compound, space group, system, functional, remark, result
adsorbed AlH₂(CH₃) on Al/Ru-terminated RuAl(110), -, -, r2SCAN+rVV10//rev-vdW-DF2, the same calculation in rev-vdW-DF2 missed its lab check on binding energies; a bond is so stretched that an adsorbate may be little more than its pieces; the slab's lower magnetic state isn't used, "adsorption Gibbs free energy ΔG_ads(T, p) at T = 200 °C and p = 10 Pa, harmonic approximation -3.21 eV; adsorption Gibbs free energy ΔG_ads(T, p) at T = 300 °C and p = 10 Pa, harmonic approximation -2.96 eV; adsorption Gibbs free energy ΔG_ads(T, p) at T = 400 °C and p = 10 Pa, harmonic approximation -2.73 eV"
amorphous In-Zn oxide (In:Zn = 2:1), -, "In atom (bonded to 6 O; 2.81 Å from the defect) at an O vacancy holding two H (charge +2; as one H on metal and a hydroxyl; the missing O was bonded to 1 In and 2 Zn; nearest metals Zn at 1.7 Å, In at 2.1 Å, Zn at 2.5 Å, In at 3.4 Å and In at 3.5 Å)", HSE06 on r2SCAN geometries, "such values missed their lab check, which had only other elements; a learned potential made the glass", C_Q(¹¹⁵In) 178 MHz
wurtzite GaN, P63mc, "Ca on Ga's site next to Fe on Ga's site, charge 0, spin 2, about Cs symmetry, nucleus: Ga with 4 N at 1.92 to 1.96 Å, 3.25 Å from the atom with the most spin, mean of 2 alike", HSE06, "the sign means little, as η is near 1", CQ(⁶⁹Ga) 15.0 MHz; EFG asymmetry parameter η 0.91
B3 AlAs, -, "(V_{Al}–O_{As}) defect complex, in its lowest form at each charge", r²SCAN, not checked against measurements, "lowest principal value of the defect elastic dipole, q = -2, Fermi energy at the valence-band maximum (expansion positive) -18.6 eV; elastic dipole tensor, middle principal component, q = -2, EF at VBM, positive if the defect expands the lattice -18.6 eV; P_max(q = -2, EF = E_VBM), largest eigenvalue of the elastic dipole tensor (positive = expansion) -9.9 eV"
cubic ScAl₃, "Pm3̄m, No. 221", "random distribution of Rh on the Al sublattice, 2.9 per 100 lattice sites, or 4% of the Al sites", PBEsol, -, "RMS atomic displacement from lattice sites 0.06 Å; largest principal strain against the perfect crystal at equal volume, in any cell, uncertain by up to 2 points 0.4 %"
MgO, Fm-3m, "C migration by the vacancy mechanism, path: the lowest for long-range travel, on O's site, paired with a vacancy of O, charge -2", r²SCAN, a rival form or path lies close; not checked against measurements, "ΔVm (> 0 if the migration barrier rises under compression) 8.3 Å3; rate of change of the diffusion barrier with equibiaxial tensile strain in the (001) plane, lowest value over orientations -207 meV/%; strain derivative of the migration barrier for biaxial strain in the (001) plane (tensile positive), maximum over orientations -76 meV/%; lower limit over orientations of the slope of hopping barrier versus tensile strain, uniaxial loading along [110] -223 meV/%; maximum strain derivative of the migration barrier over orientations, uniaxial stress along [110] (tensile strain positive) 27 meV/%"
bilayer of GaSe-type GaInS2 (S-Ga-In-S from the bottom) on PtSe2 in AbC CbbC stacking, -, "sites lettered from the bottom, anions in capitals, strained to a common lattice", optB86b-vdW, not checked against measurements, electrostatic potential jump from the vacuum below to the vacuum above -291.1 mV
amorphous gallium zinc oxide with an atomic Ga:Zn ratio of 1:2, -, "Zn atom (bonded to 4 O; 3.13 Å from the defect) at an O vacancy holding one H (charge -1; as H on metal; the missing O was bonded to 1 Ga and 3 Zn; nearest metals Ga at 1.8 Å, Zn at 2.1 Å, Zn at 2.2 Å, Zn at 2.8 Å and Zn at 3.2 Å)", LAK on r2SCAN geometries, "such values missed their lab check; a learned potential made the glass; metals trap two of the electrons, and in HSE06 such forms are almost never as stable as charge +1; the sign means little, as η is near 1", zinc-67 quadrupolar coupling C_Q -18.4 MHz
"hydroxylated monoclinic HfO2(-111), with 2.3 terminal OH and 2.3 bridging OH per nm²", -, "surface O atom (bonded to H and Hf, and to Si of the adsorbate; donating an H bond to F; 0.2 Å above the adsorbate-free surface's top heavy atom) beside reacted SiMe3F (split into C3H9Si (on O) and F (on Hf)), coverage 0.76 per nm²", r2SCAN on r2SCAN+rVV10 geometries, other products may be lower, "net Bader charge of the oxygen atom in the ground state -1.52 e; final-state partial charge on O from Bader analysis, including the charge of the core hole -0.92 e"
gaseous NbO(OMe), -, name: methoxooxoniobium, G0W0@ωB97X-D3(BJ)//ωB97X-D3(BJ), not checked against measurements, "IE of occupied level 1, numbered from the top with degenerate levels merged 7.3 eV; IE of occupied level 2, numbered from the top with degenerate levels merged 7.5 eV; IE of occupied level 3, numbered from the top with degenerate levels merged 10.9 eV; IE of occupied level 4, numbered from the top with degenerate levels merged 11.3 eV; IE of occupied level 5, numbered from the top with degenerate levels merged 11.8 eV; IE of occupied level 6, numbered from the top with degenerate levels merged 12.0 eV"
"Ru/o-Hf₀.₅Zr₀.₅O₂/Ru stack in short circuit ((111)-oriented Pca2_1 film, (0001)-oriented metal)", -, "6 cation planes thick, ordered alloy, hcp Ru strained to fit the film, abrupt single-domain model, polarization counted from cubic fluorite, with Pt in place of the metal of the electrode's first plane at its top interface, at the bottom electrode", RPBE on r2SCAN+rVV10 geometries, the same calculation in r2SCAN+rVV10 missed its lab check; includes any change in the interface's bonding, electron barrier with polarization pointing away from the electrode minus that with it pointing toward the electrode -0.21 eV
Si₀.₇₅Ge₀.₂₅(001) channel strained to Si with HfO₂/SiO₂ as gate dielectric, -, "Si atom (bonded to 1 O at 1.63 Å, 1 S at 1.99 Å and 2 Ge at 2.45 to 2.46 Å; bonded to the added S; 0.1 Å into the Si0.75Ge0.25 from the Si0.75Ge0.25/SiO2 interface at the channel's lower face) at a Si dangling bond (backed by two Ge and one O) with added S (charge 0; spin moment 1 μB; 0.8 Å into the amorphous SiO2 from the Si0.75Ge0.25/SiO2 interface at the channel's lower face) in a stack", HSE06 ΔSCF, "atoms' shifts narrowly missed their lab check; one small model of the interface; the alloy is an ordered stand-in; the mean of any spin-split line; includes a move of the unpaired electrons, which photoemission may not show; the frozen core made Si's shifts 12% too large in test molecules", Si 2p chemical shift relative to the same atom in the absence of the defect -0.53 eV
"a rearranged form of amorphous SiO2 with free OH, after adsorbing 5.5 HCl per nm²", -, 1.45 nm² cell, RPBE//r2SCAN+rVV10, "a rebuilt layer, which a real surface needn't reach; one patch of a glass that a learned potential made", "vacuum-level shift ΔE_vac from the unmodified surface, with the slab-interior potential as reference 0.79 eV"
reaction CoH(PF3)4(g) + 2 SiH2I2(g) → CoSi2(s) + 4 PF3(g) + 1/2 H2(g) + 4 HI(g), -, -, rev-vdW-DF2, "this method missed its lab check, putting depositions too far uphill", "ΔEel for the reaction 2.97 eV; ΔG_rxn (200 °C, each gas at 1 bar) -1.17 eV; ΔG_rxn (300 °C, each gas at 1 bar) -1.93 eV; ΔG_rxn (400 °C, each gas at 1 bar) -2.69 eV"
clean Ru(0001), -, "ordered monolayer of the phosphonic acid C12H27O3P (R-PO(OH)2 → RPO3H* + ½ H2, R = dodecyl), 3.97 molecules per nm², 1 per cell", optB88-vdW on rev-vdW-DF2 geometries, not checked against measurements, grafting energy per molecule from the vapour onto the ungrafted surface (favourable when negative) -3.45 eV
"hydroxylated hexagonal La2O3(0001), with 10.0 OH per nm²", -, "O atom (in CH4AlO; bonded to H and Al, and to La of the surface; accepting 2 H bonds from O) of the adsorbed product of the step O-AlMe2* + H2O → O-AlMe(OH)* + CH4 (earlier: AlMe3 monomer binds at O-H and loses Me as CH4), coverage 0.83 per nm²", r2SCAN ΔSCF on r2SCAN+rVV10 geometries, "its lab check passed, but had no case like this; one of several forms of this termination; the surface is metastable, as it has a lower form; the product may have lower forms; a little less sure, as it converged slowly", "O 1s binding energy (referenced to the vacuum level of the adsorbate-free surface, calibrated to one measured line) 535.92 eV"
Mo occupying the Ni sublattice at the Σ9 (221)[11̄0] symmetric tilt boundary of CsCl-structured NiAl, -, 1.35 solute atoms per nm², r²SCAN, a lower structure may exist, "d_min(Mo-Ni) 2.55 Å; d_min(Mo-Al) 2.56 Å; Bader charge on the molybdenum solute -1.96 e; GB expansion along the plane normal, referenced to the clean GB 0.07 Å"
orthorhombic TiSi₂, "Fddd, No. 70", "Os diffusion via vacancies, on Ti's site, paired with a vacancy of Ti, axes a < b < c", RPBE on r2SCAN geometries, not checked against measurements, "Eb(solute–vacancy), with Eb > 0 for attraction 0.37 eV"
amorphous Ta₂O₅ bearing 4.7 OH groups per square nanometer, -, "O atom (in C4H13N2OTi; bonded to H and Ti; donating an H bond to O) of the adsorbed product of the step O-Ti(NMe2)3* + H2O → O-Ti(NMe2)2(OH)* + HNMe2 (earlier: Ti(NMe2)4 binds at O-H and loses NMe2 as HNMe2), coverage 0.79 per nm²", PBEsol ΔSCF on r2SCAN+rVV10 geometries, "its lab check passed, but had no case like this; one small patch, and a learned potential made the glass; the surface is metastable, as it has a lower form; the product may have lower forms", "O 1s binding energy (referenced to the vacuum level of the adsorbate-free surface, calibrated to one measured line) 535.72 eV; O 1s BE shift from the substrate signal 0.38 eV"
AlH(CH₃)₂* → AlH(CH₃)* + CH₃* on Al-terminated θ-CuAl₂(001) with 9.6 preadsorbed Cl atoms per nm², -, 1.46 nm² cell, RPBE//rev-vdW-DF2, "the layer has a lower arrangement that the search missed; the barrier may be too high, as the path starts above the reactants' lowest state; the surface itself rearranges; the layer rearranges into a higher form than its reference, and a lower one may exist; may include a further rebuilding of the surface; it binds differently on the clean surface", "transition-state energy relative to that on the clean surface, both referenced to the gas phase 1.68 eV"
stibnite Sb₂S₃, -, "H_{S} center, on the 4c site with 3 Sb neighbours at a mean 2.75 Å", HSE06, this method missed its lab check, highest stable charge state 1 e; lowest stable charge state -1 e
"β-Si3N4(0001) with 6.0 F and 6.0 NH per nm², after adsorbing 5.3 HF per nm²", -, "removal of one surface atom as SiF4(g), 1.50 nm² cell", RPBE//r2SCAN+rVV10, "not checked against measurements; a rebuilt layer, which a real surface needn't reach; an upper bound", "removal energy at the easiest site found, with any ligands taken from the surface 0.73 eV"
"hydrogen-passivated (2×1) reconstruction of the germanium (001) surface, outside the reaction site", -, "reaction Si3H8(g) → Si3H7* + H* (dissociative adsorption) at the two atoms of one dimer (bare Ge and bare Ge), 2.56 nm² cell", HSE06-D3(BJ)//r2SCAN+rVV10, not checked against measurements, binding energy before reaction (negative if bound) -0.85 eV; reaction energy from separated reactants to product -2.20 eV
the aqueous cleavage of the Si-Ge bond of SiF3-Ge(GeH3)3 (a cluster model of SiGe) by HF2⁻, -, "3 further explicit waters, etchant at 1 mol/L, associative path", ωB97M-V/SMD//B3LYP-D4, this method missed its lab check, "relative electronic energy of the pre-reactive complex (separated reactants set to zero) -41.9 kJ/mol; electronic energy of INT1 (adduct) relative to the isolated reactants -80.1 kJ/mol; ZPE-uncorrected electronic energy of TS2 relative to separated reactants, Si-F forming plus H transfer -63.3 kJ/mol; ΔEel(separated reactants → adduct IM2) -94.7 kJ/mol; relative electronic energy of intermediate 3 (bond cleaved, new group bound to the central atom) vs. separated reactants -82.1 kJ/mol; ΔEel(TS4, H transfer) vs. separated reactants -73.1 kJ/mol"
gaseous OsC8H7O2 in the saturated vapor over solid Os2(C5H4Me)2(CO)4, -, "molecular crystal, space group P21/c, 2 formula units per primitive cell, hypothetical packing copied from the Ru analogue", r2SCAN-D4//rev-vdW-DF2, "the same calculation in rev-vdW-DF2 missed its lab check on differences between like compounds; melting and decomposition are ignored; this method overstates metal-organics' vapor pressures, on average over tenfold", molar fraction at a saturation vapour pressure of 1 Torr 2.7e-07
the aqueous cleavage of the Si-O bond of Si(OH)3-OGe(OH)3 (a cluster model of SiGe's oxide) by H2PO4⁻, -, "3 further explicit waters, etchant at 1 mol/L, associative path", ωB97M-V/SMD//B3LYP-D4, this method missed its lab check; the change with temperature is unreliable, "ΔG‡(80 °C, largest rise from reactants or any earlier minimum) 65.4 kJ/mol; log₁₀(k_TST/s⁻¹) per bond (80 °C, [etchant] = 1 M) 3.2; ΔG‡(160 °C, largest rise from reactants or any earlier minimum) 84.8 kJ/mol; log₁₀(k_TST/s⁻¹) per bond (160 °C, [etchant] = 1 M) 2.7"
HfZrO4, Pc, "Mn on Hf's site, polar orthorhombic phase, Hf and Zr in alternate (001) planes, charge 0, spin 3/2, about C1 symmetry, nucleus: O with 1 Mn at 2.00 Å, 1 Hf at 2.13 Å and 2 Zr at 2.13 to 2.31 Å, 2.0 Å from the atom with the most spin", HSE06, -, local p-channel spin population (PAW-sphere projection) -0.038 electrons
O vacancy with 2 La in place of Hf and Zr beside it near the interface of orthorhombic Hf0.5Zr0.5O2(100) on amorphous Al2O3, -, 0.0 Å into the amorphous Al2O3 from interface 1, HSE06, one site in one model; this method missed its lab check, trap level Et(0/-1) referenced to EV of orthorhombic Hf₀.₅Zr₀.₅O₂ 4.88 eV; trap level Et(-1/-2) referenced to EV of orthorhombic Hf₀.₅Zr₀.₅O₂ 5.07 eV
non-crystalline In–Ga–Zn oxide with [In]:[Ga]:[Zn] = 3:2:1, -, "Ga atom (bonded to 4 O; 3.97 Å from the defect) at interstitial H (charge -1; as a hydroxyl; nearest metals Ga at 2.4 Å, In at 2.8 Å, In at 3.0 Å, In at 3.2 Å and Ga at 3.2 Å)", r²SCAN, "not checked against measurements; a learned potential made the glass; it may ionize in a larger cell; metals trap two of the electrons, and in HSE06 such forms are almost never as stable as charge +1; includes a lasting rearrangement of the glass; without the cell's charged background, about 0.2 eV higher per unit of positive charge; with the core hole its sign may differ", Ga 1s BE shift (initial state only) vs. mean Ga BE of the defect-free film 0.39 eV; defect-induced initial-state shift in the Ga 1s binding energy of the same atom 0.12 eV
4H-SiC, -, "(Mg_{Si}–B_{C}) defect complex, on the hexagonal site of Si and the quasi-cubic site of C, net spin 2 μB at charge +1 and 1 μB at charge 0, in a metastable form at charge +1", DD-r2SCAN, one charge is never the lowest (negative U), (0/+) CTL above the VBM 0.40 eV; (0/+) CTL below the CBM 3.10 eV
"aqueous cleavage of the Zn-O bond of Zn(OH)(H2O)2-OZn(OH)(H2O)2 (a cluster model of an oxide of In, Ga, Zn or Sn, such as IGZO or ITO) by NH2OH (by its O)", -, "3 further explicit waters, etchant at 1 mol/L, an alternative to the lowest path found, a path on which the metal first binds the new group", ωB97M-V/C-PCM//B3LYP-D4, "this method missed its lab check; the metal has fewer neighbors than in many solids, so may react far more easily than its film; the metal may hold too few waters; ωB97M-V's barriers on metals are below measured ones; forms with a further bridge, which can be much lower, were left out", "ΔG‡(25 °C, largest rise from reactants or any earlier minimum) 37.8 kJ/mol"
Mo3Si, Pm-3n, "Ga migration by the vacancy mechanism, on Mo's site, paired with a vacancy of Mo", RPBE on r2SCAN geometries, the same calculation in r2SCAN missed its lab check; an upper bound, diffusion activation energy at constant vacancy concentration 1.62 eV